crystal  case  method  remark  migration barrier (in all three dimensions) [eV]
zincblende zinc monoselenide  W hopping between interstitial positions, 3+ charge state, unpaired electrons: 3  RPA+ on HSE06's orbitals  this method missed its lab check  1.56